Calculated properties

Crystal & Space group & Functional & Mean distance from K to its 5 nearest neighbours [Å] & Mean distance from Na to its 5 nearest neighbours [Å] \\
\hline
KNaPuCl6 & Cm & DFT (PBEsol) & 3.121 & 2.898 \\